Simulation summary

Formula, Space group, System, Method, Result
WMo3SSe7, Pm, "Fe substituting for Mo (site 1 of 3), 1 in 12", DD-PBE0, calculated widest gap near the Fermi level 0.537 eV; calculated gap between filled and empty levels 0.537 eV; net spin moment of the cell 2 μB; largest spin moment on one atom 1.730 μB
V9W, P21/m, "(010) surface, 8.4 Å film", SOGGA, work function 4.82 eV
Ir14PtAl3, Pm, distant dopant pair, LDA, density of states within about 0.4 eV of the Fermi level 0.880 states/eV per atom
LaYSeS, R3m, "point defect Hf_{Y}, on 1 of 7 sublattice sites", r2SCAN+SOC, substitution energy 2.23 eV